DFT results

PET-OMat-S (machine-learned potential) gives ordered Ta$_{0.5}$Nb$_{0.5}$VSi$_2$ in Pmmm (P = 2.5 GPa) a volume per atom of 14.3 A^3/atom.
PET-OMAD-S (machine-learned potential) gives ordered Mg$_{0.25}$Hg$_{0.75}$S$_{0.5}$Te$_{0.5}$ in P3m1 a G$_{VRH}$ of 13.50 GPa, an E$_{VRH}$ of 36.96 GPa, a C11 of 63.49 GPa, a C12 of 39.65 GPa, a C13 of 34.52 GPa and a C33 of 77.52 GPa.
LDA gives Co$_2$PtSi$_2$V in P2$_1$/m a density of states within about 0.4 eV of the Fermi energy of 0.879 states/eV per atom.
MACE-MPA-0 (machine-learned potential) gives InAuO in Cmme (-2.25% biaxial strain in the (001) plane, other dimensions held) a strain-induced change in total energy of 6.414 meV per atom and an average in-plane normal stress (+ tensile, − compressive) of -2.253 GPa.
PBE predicts that C$_2$HfO$_2$Ta$_3$ in P3m1 has a volume per atom of 11.7 A^3/atom.
RPBE gives trigonal F$_6$Li$_2$Zr (remark: doubtful) a hole effective mass (harmonic mean over directions) of 2.283 m_0.
PET-OMAD-S+D3(BJ) (machine-learned potential) predicts that GeN$_4$Si$_2$ in P2$_1$/m has a lowest ω$_{opt}$(Γ) (< 0 if imaginary) of 132.5 cm-1.
PBEsol gives Ca$_5$OSe$_4$ in I4/mmm (in the Ca$_5$OS$_4$ lattice) an average nearest-neighbor distance of 2.607 Å and a mean Se-site bond distance (CN = 6) of 2.796 Å.